First-principles data

monoclinic PtV₅ (No. 12)
functional: DFT-PBEsol
softest optical mode frequency at q = 0 (negative if unstable): 145.4 1/cm

orthorhombic CuPd (No. 62)
functional: mBEEF
remark: doubtful: it includes the strain energy of another functional's geometry
energy relative to the CsCl-type phase: 22.08 meV per atom

trigonal Pt₃VSe₆Te₂ (No. 156)
functional: r²SCAN+D3(BJ)
density of states within about 0.4 eV of the Fermi energy: 0.419 states/eV per atom
spin polarisation in the vicinity of the Fermi level: 51.11 %
highest spin magnetic moment among all atomic sites: 1.818 μ_B

trigonal PtSn₂S₃Se₃ (No. 156), +1.6% biaxial strain in the (0001) plane
functional: r²SCAN+D3(BJ)
E_strained − E_unstrained: 5.693 meV per atom
mean biaxial stress (tension positive): 2.461 GPa